DFT results

r2SCAN predicts that wurtzite AlN containing 25 at.% scandium relative to total cations ((0001) thin film, in-plane biaxial strain +1%, one Al36Sc12N48 quasirandom supercell, homogeneous ferroelectric switching along the path through the planar h-BN-like configuration) has a ferroelectric polarization Ps along c, half of the total reversal 2P_s of 111.2 μC/cm².
r2SCAN gives wurtzite AlN containing 33.3 at.% scandium relative to total cations ((0001) thin film, in-plane biaxial strain -1%, one Al32Sc16N48 quasirandom supercell, homogeneous ferroelectric switching along the path through the planar h-BN-like configuration) a ferroelectric polarization Ps along c, half of the total reversal 2P_s of 117.7 μC/cm².
r²SCAN+rVV10 gives polar orthorhombic (Pca21) ZrO2 with Y on 6.25% of the cation sites and compensating vacancies on 1.56% of the O sites, with the dopants filling adjacent cation planes in turn, normal to the polar phase's b axis (zero stress, Zr30Y2O63 supercell, homogeneous polarization switching via the tetragonal phase) a ferroelectric polarization Ps along c, half of the total reversal 2P_s of 47.9 μC/cm², an anion switching displacement relative to the cations (mean) of 0.527 angstrom and an average dynamical charge per anion along the switching path of -1.98 e.
r²SCAN+rVV10 predicts that wurtzite GaN containing 16.7 at.% yttrium relative to total cations ((0001) thin film, in-plane biaxial strain -1%, one Ga40Y8N48 quasirandom supercell, homogeneous ferroelectric switching along the path through the planar h-BN-like configuration) has a ferroelectric polarization Ps along c, half of the total reversal 2P_s of 125.5 μC/cm², an anion switching displacement relative to the cations (mean) of 1.285 angstrom and an average dynamical charge per anion along the switching path of -2.95 e.
r²SCAN+rVV10 predicts that wurtzite Al0.67Sc0.33N with Ga on 8.33% of the cation sites ((0001) film at -1% biaxial strain, one quasi-random Al28Sc16Ga4N48 cell, uniform polarization reversal through the layered hexagonal structure) has a ferroelectric polarization Ps along c, half of the total reversal 2P_s of 117.9 μC/cm², an anion switching displacement relative to the cations (mean) of 1.136 angstrom and an average dynamical charge per anion along the switching path of -2.98 e.
r2SCAN gives wurtzite Al0.75Sc0.25N containing 16.7 at.% yttrium relative to total cations ((0001) thin film, in-plane biaxial strain 0%, one Al28Sc12Y8N48 quasirandom supercell, homogeneous ferroelectric switching along the path through the planar h-BN-like configuration) a ferroelectric polarization Ps along c, half of the total reversal 2P_s of 100.8 μC/cm².
r²SCAN+rVV10 predicts that w-Al0.75Sc0.25N with mutually compensating cation and nitrogen vacancies (4.17% and 4.17% of the respective sublattices) (zero stress, single Al34Sc12N46 SQS, homogeneous polarization switching via the nonpolar h-BN-like phase) has a ferroelectric polarization Ps along c, half of the total reversal 2P_s of 94.7 μC/cm², an anion switching displacement relative to the cations (mean) of 0.918 angstrom and an average dynamical charge per anion along the switching path of -3.03 e.
LDA gives wurtzite GaN containing 33.3 at.% yttrium relative to total cations ((0001) thin film, in-plane biaxial strain +3%, one Ga32Y16N48 quasirandom supercell, homogeneous ferroelectric switching along the path through the planar h-BN-like configuration) a ferroelectric polarization Ps along c, half of the total reversal 2P_s of 91.2 μC/cm².
r2SCAN predicts that polar orthorhombic (Pca21) ZrO2 ((001)-oriented layer strained biaxially by -3%, whole-crystal polarization flip in which oxygen goes through the planes of metal atoms, by way of Pbcm) (remark: not checked against measurements) has a ferroelectric polarization Ps along c, half of the total reversal 2P_s of 64.1 μC/cm².
PBEsol predicts that wurtzite GaN with B on 4.17% of the cation sites ((0001) film at +3% biaxial strain, one quasi-random Ga46B2N48 cell, uniform polarization reversal through the layered hexagonal structure) has a ferroelectric polarization Ps along c, half of the total reversal 2P_s of 125.5 μC/cm².
LDA gives wurtzite Al0.67Sc0.33N containing 8.33 at.% yttrium relative to total cations ((0001) thin film, in-plane biaxial strain -2%, one Al28Sc16Y4N48 quasirandom supercell, homogeneous ferroelectric switching along the path through the planar h-BN-like configuration) a ferroelectric polarization Ps along c, half of the total reversal 2P_s of 113.8 μC/cm².
r2SCAN predicts that wurtzite AlN containing 41.7 at.% gadolinium relative to total cations (zero stress, single Al28Gd20N48 SQS, homogeneous polarization switching via the nonpolar h-BN-like phase) has a ferroelectric polarization Ps along c, half of the total reversal 2P_s of 102.1 μC/cm².
LDA gives wurtzite-structure GaN (ε = -1% (biaxial), (0001) film, collective wurtzite-to-wurtzite inversion via the layered-hexagonal geometry) a ferroelectric polarization Ps along c, half of the total reversal 2P_s of 140.8 μC/cm².
PBEsol gives wurtzite ZnO containing 75 at.% magnesium relative to total cations (zero stress, single Mg36Zn12O48 SQS, homogeneous polarization switching via the nonpolar h-BN-like phase) a ferroelectric polarization Ps along c, half of the total reversal 2P_s of 76.7 μC/cm².
PBEsol gives wurtzite Al0.75Sc0.25N containing 8.33 at.% boron relative to total cations ((0001) thin film, in-plane biaxial strain 0%, one Al32Sc12B4N48 quasirandom supercell, homogeneous ferroelectric switching along the path through the planar h-BN-like configuration) a ferroelectric polarization Ps along c, half of the total reversal 2P_s of 121.0 μC/cm².
r2SCAN predicts that wurtzite Al0.67Sc0.33N with Mg on 2.08% of the cation sites and O on 2.08% of the anion sites (zero stress, single Al31Sc16MgN47O SQS, homogeneous polarization switching via the nonpolar h-BN-like phase) has a ferroelectric polarization Ps along c, half of the total reversal 2P_s of 109.3 μC/cm².
PBEsol predicts that wurtzite AlN containing 16.7 at.% scandium relative to total cations ((0001) thin film, in-plane biaxial strain 0%, one Al40Sc8N48 quasirandom supercell, homogeneous ferroelectric switching along the path through the planar h-BN-like configuration) has a ferroelectric polarization Ps along c, half of the total reversal 2P_s of 122.3 μC/cm².
r²SCAN+rVV10 predicts that wurtzite Al0.75Sc0.25N containing 16.7 at.% gallium relative to total cations (zero stress, single Al28Sc12Ga8N48 SQS, homogeneous polarization switching via the nonpolar h-BN-like phase) has a ferroelectric polarization Ps along c, half of the total reversal 2P_s of 119.1 μC/cm², an anion switching displacement relative to the cations (mean) of 1.130 angstrom and an average dynamical charge per anion along the switching path of -3.00 e.
PBEsol gives wurtzite AlN containing 33.3 at.% gadolinium relative to total cations ((0001) thin film, in-plane biaxial strain -1%, one Al32Gd16N48 quasirandom supercell, homogeneous ferroelectric switching along the path through the planar h-BN-like configuration) a ferroelectric polarization Ps along c, half of the total reversal 2P_s of 112.7 μC/cm².
LDA predicts that wurtzite AlN containing 41.7 at.% scandium relative to total cations (zero stress, single Al28Sc20N48 SQS, homogeneous polarization switching via the nonpolar h-BN-like phase) has a ferroelectric polarization Ps along c, half of the total reversal 2P_s of 95.4 μC/cm².
r²SCAN+rVV10 gives wurtzite AlN containing 8.33 at.% scandium relative to total cations ((0001) thin film, in-plane biaxial strain +1%, one Al44Sc4N48 quasirandom supercell, homogeneous ferroelectric switching along the path through the planar h-BN-like configuration) a ferroelectric polarization Ps along c, half of the total reversal 2P_s of 124.2 μC/cm², an anion switching displacement relative to the cations (mean) of 1.113 angstrom and an average dynamical charge per anion along the switching path of -3.01 e.
PBEsol predicts that wurtzite GaN containing 8.33 at.% gadolinium relative to total cations ((0001) thin film, in-plane biaxial strain 0%, one Ga44Gd4N48 quasirandom supercell, homogeneous ferroelectric switching along the path through the planar h-BN-like configuration) has a ferroelectric polarization Ps along c, half of the total reversal 2P_s of 126.9 μC/cm².
LDA predicts that wurtzite Al0.67Sc0.33N containing 8.33 at.% boron relative to total cations ((0001) thin film, in-plane biaxial strain -2%, one Al28Sc16B4N48 quasirandom supercell, homogeneous ferroelectric switching along the path through the planar h-BN-like configuration) has a ferroelectric polarization Ps along c, half of the total reversal 2P_s of 110.8 μC/cm².
LDA predicts that wurtzite AlN containing 25 at.% scandium relative to total cations (zero stress, single Al36Sc12N48 SQS, homogeneous polarization switching via the nonpolar h-BN-like phase) has a ferroelectric polarization Ps along c, half of the total reversal 2P_s of 116.6 μC/cm².